Computed values

- GaMe3 adsorbed on GaN(10-10), with one NH2 on each top Ga and one H on each top N, coverage 1.01 per nm², intact: r²SCAN+rVV10 (remark: not checked against measurements) adsorption energy (negative if bound) -1.18 eV